First-principles data

Task: estimate the r2SCAN+rVV10 result for one Ar atom in a-Hf2Si2O5N2 (remark: not checked against measurements; a learned potential made the glass; in some cells what the saddle joins is unconfirmed, or the top is approximate, as no saddle converged).
Answer: barrier to permeation (highest point of the easiest path through the glass, relative to the free gas, median over 5 cells) 3.38 eV and barrier to permeation with zero-point energy (highest point of the easiest path through the glass, relative to the free gas, median over 5 cells) 3.42 eV

Task: estimate the HSE result for Br on the P site in ordered In0.25Al0.75P (space group P-43m, cubic) (alloy with ordered site occupancies).
Answer: distance from the Br atom to its nearest neighbour, Al (charge +2) 2.70 Å, displacement of the Br atom from the lattice site (charge +2) 0.01 Å, distance from the Br atom to its nearest neighbour, Al (charge +1) 2.65 Å, displacement of the Br atom from the lattice site (charge +1) 0.00 Å, distance from the Br atom to its nearest neighbour, Al (charge 0) 2.44 Å and displacement of the Br atom from the lattice site (charge 0) 0.94 Å

Q: What does r2SCAN+rVV10 give for a shorted capacitor of tetragonal (P42/nmc) ZrO2 (100) between Rh(110) electrodes (8 cation planes thick, clamped to the polar phase's lattice, pseudocubic indices, fourfold axis in the plane along the polar phase's long axis, fcc Rh strained to fit the film, abrupt single-domain model, at the wider of its two interfaces) (remark: not checked against measurements; the film reconstructed here)?
A: The areal density of contacts from the film's O to the electrode's Rh is 7.5 per nm², the shortest length of contacts from the film's O to the electrode's Rh is 1.99 Å, the mean length of contacts from the film's O to the electrode's Rh is 2.03 Å, the areal density of contacts from the film's Zr to the electrode's Rh is 15.0 per nm², the shortest length of contacts from the film's Zr to the electrode's Rh is 2.87 Å and the mean length of contacts from the film's Zr to the electrode's Rh is 3.18 Å.

Q: What does RPBE//rev-vdW-DF2 give for the reaction MoCl5* → MoCl4* + Cl* on Mo(321) precovered with 10.8 NH per nm² (1.11 nm² cell) (remark: the layer rearranges into a higher form than its reference, and a lower one may exist; the saddle has no imaginary mode on a rigid slab)?
A: The activation barrier from the adsorbed reactant is 0.34 eV.